Simulation summary

crystal; space group; case; method; remark; ⁶¹Ni isotropic hyperfine coupling constant a_iso [MHz]
diamond cubic Si; Fd-3m; B on Si's site next to interstitial Ni, charge 0, spin 1/2, about Cs symmetry, nucleus: Ni with 1 B at 2.10 Å and 7 Si at 2.44 to 2.77 Å, part of the defect and with the most spin; HSE06 hybrid DFT; "transition-metal guests' couplings missed their lab check; much of the isotropic part may be the PAW potential's error; the orbital term is left out, and may be large"; 46.8